DFT results

Q: What does r2SCAN+rVV10 give for a film of Fm$\bar{3}$m ErSb(100) on Fm$\bar{3}$m RbH(100) (remark: this method failed a lab check: work of separation)?
A: The work of separation is 0.516 J/m².

Task: estimate the r2SCAN+rVV10 with HSE06 band edges result for a Cmce KO(110)/P4$_2$/mnm NiF$_2$(100) stack.
Answer: valence offset (film less substrate) 2.18 eV and conduction offset (film less substrate) 0.429 eV

Task: estimate the evGW0 from r2SCAN result for double perovskite TaAlCa$_2$O$_6$.
Answer: least direct gap by evGW0 7.08 eV

Q: What does r2SCAN+rVV10 with HSE06 band edges give for a P$\bar{3}$m1 BaMg$_2$P$_2$(0001)/Fm$\bar{3}$m Mg$_2$Ge(111) stack, lattice match 2?
A: The valence offset (film less substrate) is -1.59 eV and the conduction offset (film less substrate) is -0.259 eV.

Q: What does HSE06 + SOC give for GaAs0.875Sb0.125/In0.375Ga0.625As on In0.3125Ga0.6875As(110)?
A: The electron barrier from the first layer into the second is -0.122 eV, the hole barrier from the first layer into the second is 0.129 eV, the calculated first layer's gap is 0.766 eV and the calculated second layer's gap is 0.773 eV.

Task: estimate the HSE06 with r2SCAN's spin-orbit shift result for the MoTe$_2$/Mo$_{0.75}$W$_{0.25}$S$_2$ vdW heterojunction.
Answer: calculated lower sheet's gap 2.06 eV and calculated upper sheet's gap 1.37 eV

Task: estimate the r2SCAN with hybrid band edges result for the amorphous Zr$_{0.6}$Sc$_{0.4}$O$_{1.8}$/4H-SiC interface (remark: a learned potential made the glass; this method failed a lab check: barrier for electrons).
Answer: electron barrier 0.436 eV

Q: What does r2SCAN+rVV10 give for P41212 SiO2(100) on P-1 HfZrO4(101) [baddeleyite (-101)]?
A: The work of separation is 3.23 J/m², the shortest distance across is 1.63 Å and the interface dipole is 5.30 eV.

Q: What does r2SCAN+rVV10 give for I4/mmm In(101) on Fm-3m Rh2P(100), fit 3?
A: The work of separation is 3.48 J/m², the shortest distance across is 2.65 Å and the contact potential is -0.659 eV.

Task: estimate the r2SCAN meta-GGA result for tetragonal MnYSi (space group P4/nmm, no. 129).
Answer: density 4.93 g/cm³, energy above competing phases -15 meV/atom, cohesive energy 4.68 eV/atom and states at Fermi level 0.38 per eV per atom

Task: estimate the r2SCAN+rVV10 result for a film of Im$\bar{3}$m Li(100) on P6$_3$/mmc Dy(10$\bar{1}$0).
Answer: work of separation 1.30 J/m², shortest distance across 3.10 Å and contact potential -0.423 eV

Q: What does r2SCAN+rVV10 give for monolayer phosphorene on TaS2?
A: The unrelaxed work of separation is 0.331 J/m², the spacing is 3.33 Å, the work function of the contact is 6.11 eV and the change of vacuum level on adding the sheet is -0.815 eV.